1. β-Si3N4(0001) surface with 6.0 OH groups and 6.0 NH groups per nm², etch step (*N)2(*NH)SiF + HF(g) → (*N)2SiF2···*NH2 (HF adding across the Si-N back bond (to *NH), with a neighbouring group of the surface as the proton's relay), lateral cell size: 1.50 nm²: RPBE//r2SCAN+rVV10 (remark: r2SCAN+rVV10 missed its lab check on barriers; the surface is metastable, as it has a lower form) E_a (from the adsorbed state) 1.38 eV, energy of the transition state with respect to the infinitely separated reactants 1.12 eV, back-reaction barrier 0.31 eV
2. Si(100)-(2×1):Cl with one Cl per dimer atom, etch step (*Si)2(*SiCl)Si• + CF4(g) → (*Si)2(*SiCl)SiF + CF3(g) (the dangling bond taking F from CF4), lateral cell size: 1.18 nm²: HSE06-D3(BJ)//r2SCAN+rVV10 with a ωB97M-V cluster correction (remark: r2SCAN+rVV10 missed its lab check on barriers; semilocal DFT tends to lower or remove radicals' barriers) E_a (from the adsorbed state) 1.52 eV, energy of the transition state with respect to the infinitely separated reactants 1.40 eV, activation energy of the reverse reaction starting from the adsorbed products 1.67 eV, ΔE_overall (maximum of later-state minus earlier-state energy, incl. desorption) 1.52 eV
3. amorphous SiO2 with a surface OH density of 4.1 nm⁻², etch step (*O)SiF3 + HCOOH(g) → *OH + SiF3(OCHO)(g) (HCOOH breaking the last Si-O back bond; once the site has reacted with 2 HF), Si site with initial Si-F bond lengths of 1.56, 1.57 and 1.57 Å and Si-O of 1.60 Å, cleavage of the 1.60 Å bond, 1.45 nm² surface cell: r2SCAN+rVV10 (remark: this method missed its lab check on barriers; a higher saddle may lie on the way; one patch of a glass that a learned potential made; one site of one small amorphous model; the saddle covers only a later part of the step; the surface is metastable, as it has a lower form) E_a (from the adsorbed state) 0.96 eV, energy of the transition state with respect to the infinitely separated reactants 0.29 eV
4. otherwise H-covered Si(001)-2×1, with one Ge atom just under the site, reaction Cl* + H* → HCl(g) (recombinative desorption) at neighbouring atoms of two dimers in one row (Si-Cl and Si-H), 2.36 nm² cell: RPBE//r2SCAN+rVV10 (remark: r2SCAN+rVV10 missed its lab check on barriers; the products lie above the transition state) energy barrier 2.72 eV, ΔE‡_overall, largest rise from any state to a subsequent one, desorption step included 2.85 eV